DFT results

According to AM05, MgS$_{2}$Te$_{2}$Zn$_{3}$ [#5] has a theoretical energy band gap of 1.60 eV.
According to HSE06, rocksalt tin(II) telluride (+2% biaxial strain in the (111) plane) has a theoretical energy band gap of 0.00 eV. Experiment gives unstrained SnTe (NaCl type, Fm-3m) a band gap of 0.18 eV (300 K).
At the B3LYP level, AlAs$_{3}$In$_{2}$ [#44] shows a theoretical energy band gap of 1.32 eV.
According to HSE06, HfO$_{3}$Y$_{2}$ [#139] has a theoretical energy band gap of 0.00 eV.